First-principles data

formula, space group, functional, result
Gd2Zr2O7, "P21/c, monoclinic", r2SCAN meta-GGA, effective density of states at the valence band edge at 300 K 8.4e+20 per cm³; valence-band separation Ev1 − Ev2 within the VBM spin channel 0.00 eV; magnitude of the VBM offset between spin channels 0.02 eV
Ca2Pt4Ga3As, "P-4m2, tetragonal", r2SCAN meta-GGA, nearest-neighbour bond length d(Pt–Ga) 2.46 Å; nearest-neighbour bond length d(Pt–As) 2.53 Å; nearest-neighbour bond length d(Ca–Pt) 3.20 Å
Fe5Co3, "P4/mmm, tetragonal", r2SCAN meta-GGA, volume per atom 11.4 Å³ per atom
Ca8Bi5P, "I-4, tetragonal", r²SCAN+rVV10, nearest-neighbour bond length d(Ca–P) 2.97 Å; nearest-neighbour bond length d(Ca–Bi) 3.17 Å